Within r2SCAN, substitutional N on an O site near the amorphous HfO2/amorphous In2O3 interface (in the amorphous In2O3, 2.3 Å away from interface 1) (remark: one site in one model; shallow levels aren't counted; includes a wider rearrangement of the stack; its depth differs with its charge) is found to have a thermodynamically stable charge state with E_F at the valence band maximum of amorphous In2O3 of 7 e and a thermodynamically stable charge state for E_F at the a-In2O3 CBM of 2 e.